## Ba2SrZr3O9 (Cmmm)
MACE-MPA-0 (machine-learned potential) results
heat of formation: -3.37 eV/atom

## Ni2ZnGe (Fm-3m), at 6 GPa
RPBE results
remark: without LO-TO splitting
ω_max(Γ): 215 cm-1

## tetragonal perovskite Ti2LaLiO6
PW91 results
cell volume per atom: 11.9 Å3/atom

## monoclinic VNbTi2O8 (Cm, No. 8), -2% (001) biaxial strain
PBEsol results
highest spin moment of any atom: 1.279 μ_B
elastic strain energy: 10.89 meV/atom
mean in-plane stress (negative in compression): -6.881 GPa